Simulation summary

isolated Re adatom on Rh(110) | r2SCAN+rVV10 (remark: this method missed its lab check on metal adatoms; the adatom is metastable, as it's lower once it enters or rearranges the surface; the slab's magnetism may be an artefact) | adatom binding energy relative to the free atom (negative = bound): -6.316 eV
isolated Sb adatom on W(110) | RPBE (remark: not checked against measurements) | adatom binding energy relative to the free atom (negative = bound): -4.270 eV